Within DFT (r2SCAN), Sc3Au4Ga4 (Immm) is found to have a bare conduction-electron plasma energy E_p of 4.14 eV, a lowest principal unscreened plasma frequency of 2.40 eV, a lowest plasmon energy of 12.49 eV, a solar absorptance of an opaque sample of 43 %, a daylight transmission at 10 nm thickness of 28 % and a hyperbolic window width of 0.00 eV.
Within r2SCAN+U shifted to the HSE06 gap, K4CoO4 (P42/nmc) is found to have an energy at which direct absorption first reaches 1 per micrometre of 3.37 eV, a theoretical absorption onset relative to the band gap of 0.01 eV, an energy at which direct absorption first reaches 10 per micrometre of 3.42 eV, an absorption coefficient at 589 nm from direct transitions of 0.00 per μm and an ideal PCE at 0.5 μm absorber thickness (direct transitions only) of 1.6 %.
Within r2SCAN+rVV10, Mg10PtBi4 (I4/m) is found to have a 11 component of the elastic stiffness tensor in Voigt notation of 73.8 GPa, a 12 component of the elastic stiffness tensor in Voigt notation of 25.5 GPa, a 13 component of the elastic stiffness tensor in Voigt notation of 28.7 GPa, a 33 component of the elastic stiffness tensor in Voigt notation of 69.9 GPa, a 44 component of the elastic stiffness tensor in Voigt notation of 28.3 GPa and a 66 component of the elastic stiffness tensor in Voigt notation of 27.3 GPa.
SrPt3 (R-3m) was studied in DFT (r2SCAN), where its ρλ product along the least favorable axis equals 36.8 ×10⁻¹⁶ Ω m².
TiZn2Al (P4/mmm) was studied in DFT (r2SCAN), where its bare conduction-electron plasma energy E_p equals 4.69 eV, its lowest principal unscreened plasma frequency equals 4.27 eV, its lowest plasmon energy equals 15.05 eV, its solar absorptance of an opaque sample equals 48 %, its daylight transmission at 10 nm thickness equals 26 % and its hyperbolic window width equals 0.00 eV.
YBi2WO8 (Cmmm) was studied in DFT (r2SCAN), where its ρλ product along the least favorable axis equals 55.6 ×10⁻¹⁶ Ω m².
Ba2CaSi4B2O14 (I-42m) was studied in DFT (r2SCAN), where its Ba 5p PDOS per atom integrated over occupied states equals 5.9, its centroid of the occupied Ba 5p PDOS (E_VBM = 0) equals -10.07 eV, its Si 3p PDOS per atom integrated over occupied states equals 0.9, its centroid of the occupied Si 3p PDOS (E_VBM = 0) equals -4.54 eV, its B 2p PDOS per atom integrated over occupied states equals 1.1 and its centroid of the occupied B 2p PDOS (E_VBM = 0) equals -5.30 eV.
MnCr2Se4 (C2/m) was studied in r2SCAN shifted to the HSE06 gap, where its principal refractive index at 589 nm (15° from a) equals 3.80, its n (λ = 589 nm, E at 12° to c) equals 4.35 and its real part of the refractive index for E ∥ b at 589 nm equals 4.46.
KCuCrSe2S (P21/m) was studied in DFT (r2SCAN), where its volume equals 22.0 Å³ per atom.
Within DFT (r2SCAN), cuspidine-type Gd4Ga2O9 is found to have a bulk elastic modulus of 117 GPa.
RbCrV2O7 (P2/c) was studied in r2SCAN+U, where its distance between the nearest vanadium and oxygen atoms equals 1.60 Å, its distance between the nearest chromium and oxygen atoms equals 1.95 Å and its distance between the nearest rubidium and oxygen atoms equals 2.91 Å.
Cu10Zn2Sb4S13 (I-42m) was studied in DFT (r2SCAN), where its density of states effective mass for electrons equals 1.1 m_0, its effective density of states at the conduction band edge at 300 K equals 2.8e+19 cm^-3, its energy difference between the first and second conduction bands equals 0.68 eV, its effective mass (holes) equals 2.1 m_0, its hole density-of-states effective mass equals 4.4 m_0 and its N_v at 300 K equals 2.3e+20 cm^-3.
Within r2SCAN+U, CaCo2F6 (P-31m) is found to have a hole effective mass in the ab plane of 12 m_0.
cubic Cr3B7O13I boracite was studied in r2SCAN+U, where its ΔE to next VB (same spin) equals 0.15 eV.
Within DFT (r2SCAN), Y4Rh9Ge5 (R-3m) is found to have a distance between the nearest rhodium and germanium atoms of 2.46 Å, a distance between the nearest yttrium and rhodium atoms of 3.07 Å and a distance between the nearest yttrium and germanium atoms of 3.20 Å.
BiSbP (P-1) was studied in r2SCAN+rVV10, where its Bi 6s PDOS per atom integrated over occupied states equals 1.9, its bismuth 6s band centre (filled states only, Fermi level at zero) equals -11.19 eV, its Bi 6p PDOS per atom integrated over occupied states equals 3.0, its bismuth 6p band centre (filled states only, Fermi level at zero) equals -3.31 eV, its Sb 5s PDOS per atom integrated over occupied states equals 1.8 and its antimony 5s band centre (filled states only, Fermi level at zero) equals -9.41 eV.
Within DFT (r2SCAN), Ti2Pt3Cu3 (R32) is found to have a bare conduction-electron plasma energy E_p of 3.09 eV, a lowest principal unscreened plasma frequency of 2.58 eV, a lowest plasmon energy of 11.24 eV, a solar absorptance of an opaque sample of 47 %, a daylight transmission at 10 nm thickness of 19 % and a hyperbolic window width of 0.00 eV.
Mg2Ir5AlB2 (P4/mbm) was studied in DFT (r2SCAN), where its mean Bader basin volume V_Bader of Mg equals 5.0 Å3, its mean Bader basin volume V_Bader of Ir equals 20.3 Å3, its mean Bader basin volume V_Bader of Al equals 4.4 Å3 and its mean Bader basin volume V_Bader of B equals 6.3 Å3.
C30H28N6NiO4S2 (P-1) was studied in r2SCAN+rVV10, where its C 2p PDOS per atom integrated over occupied states equals 2.7, its centroid of the occupied C 2p PDOS (E_VBM = 0) equals -5.85 eV, its O 2p PDOS per atom integrated over occupied states equals 4.3, its centroid of the occupied O 2p PDOS (E_VBM = 0) equals -6.03 eV, its S 3p PDOS per atom integrated over occupied states equals 4.3 and its centroid of the occupied S 3p PDOS (E_VBM = 0) equals -2.90 eV.
Pd6ZnAl (P4/mmm) was studied in DFT (r2SCAN), where its Bader partial charge averaged over Pd sites equals -0.40 e, its Bader partial charge averaged over Zn sites equals 0.56 e and its Bader partial charge averaged over Al sites equals 1.81 e.
Within DFT (r2SCAN), Mg4Zn5 (I4/mmm) is found to have a ρλ product along the least favorable axis of 10.7 ×10⁻¹⁶ Ω m².
Fe(BF4)2 (C2/m) was studied in r2SCAN+U+rVV10, where its avg. spin mag. moment per Fe (own + induced) equals 4 μ_B.
V11Rh (Immm) was studied in DFT (r2SCAN), where its wavelength of the dip in R(λ) equals 430 nm and its dip reflectance equals 53 %.
Mg6Rh5Ag (Cmmm) was studied in DFT (r2SCAN), where its Rh 4d PDOS per atom integrated over occupied states equals 8.9, its rhodium 4d band centre (filled states only, Fermi level at zero) equals -1.71 eV, its Ag 4d PDOS per atom integrated over occupied states equals 9.9 and its silver 4d band centre (filled states only, Fermi level at zero) equals -5.34 eV.